DFT results

| formula | system | theory | remark | result |
|---|---|---|---|---|
| Ge(100)-(2×1), with one OH and one H on each dimer, and every OH on the same side of the row | surface O atom (bonded to Ge, and to Si of the adsorbate; 0.1 Å above the adsorbate-free surface's top heavy atom) beside the adsorbed product of the step O-H* + SiH(NMe2)3 → O-SiH(NMe2)2* + HNMe2, coverage 0.78 per nm² | r2SCAN ΔSCF on r2SCAN+rVV10 geometries | its lab check passed, but had no case like this; the product may have lower forms | core-level O 1s binding energy (from the vacuum level of the adsorbate-free surface, calibrated to one measured line) 535.47 eV |
| siloxane-terminated α-quartz SiO2(0001) surface | surface O atom (bonded to Si, and to Hf of the adsorbate; 1.5 Å above the adsorbate-free surface's top heavy atom) beside the adsorbed product of the step Hf(NEtMe)4 → Hf(NEtMe)3* + NEtMe*, adsorbate coverage of 0.70 per nm² | r2SCAN ΔSCF on r2SCAN+rVV10 geometries | its lab check passed, but had no case like this; the product may have lower forms | core-level O 1s binding energy (from the vacuum level of the adsorbate-free surface, calibrated to one measured line) 535.59 eV; core-level O 1s binding-energy shift (relative to the substrate's own line) -2.72 eV; initial-state part of the O 1s shift (relative to the substrate's own line) -1.85 eV; final-state (screening) part of the O 1s shift (relative to the substrate's own line) -0.87 eV |
| hydroxylated anatase TiO2(001), with 4.7 terminal OH per nm² | O atom (in C3H8O2Ti; bonded to H and Ti; accepting an H bond from O, donating an H bond to O) of the adsorbed product of the step (O)2Ti(OiPr)2* + H2O → (O)2Ti(OH)(OiPr)* + iPrOH (earlier: Ti(OiPr)4 binds at O-H and loses OiPr as iPrOH, then the grafted group loses OiPr as iPrOH to another O-H), coverage 0.78 per nm² | PBEsol ΔSCF on r2SCAN+rVV10 geometries | its lab check passed, but had no case like this; the real surface's full reconstruction is left out; the product may have lower forms | core-level O 1s binding energy (from the vacuum level of the adsorbate-free surface, calibrated to one measured line) 536.54 eV; core-level O 1s binding-energy shift (relative to the substrate's own line) 0.86 eV |
| amorphous Ta2O5 with 4.7 OH per nm² | surface O atom (bonded to H and Ta, and to Al of the adsorbate; 2.2 Å below the adsorbate-free surface's top heavy atom) beside the adsorbed product of the step O-H* + AlEt3 → O-AlEt2* + C2H6, coverage 0.79 per nm² | HSE06 ΔSCF on r2SCAN+rVV10 geometries | its lab check passed, but had no case like this; one small patch, and a learned potential made the glass; the surface is metastable, as it has a lower form; the product may have lower forms | core-level O 1s binding energy (from the vacuum level of the adsorbate-free surface, calibrated to one measured line) 536.56 eV; core-level O 1s binding-energy shift (relative to the substrate's own line) 1.25 eV |